We ran r2SCAN+rVV10 on the (21-30) surface of Rb3Se2S in P-62m (remark: may be polar) and found that its surface energy γ is 0.3 J/m2.